Calculated properties

At the MS-B86bl level, a (10-10)-oriented surface of trigonal CrAg2O2 in P-3m1 (5.0 Å thick layer) shows a density of states within about 0.2 eV of the Fermi level of 0.304 states/eV per atom, a spin polarisation near the Fermi level of 70.91 % and a largest spin moment on one atom of 2.656 μB.
According to DFT (r2SCAN), vanadium at the W position in monoclinic strontium cobalt tungstate (Sr2CoWO6) in P2_1/c (1 out of 4) has a net spin moment of the cell of 13 μB and a largest spin moment on one atom of 2.843 μB.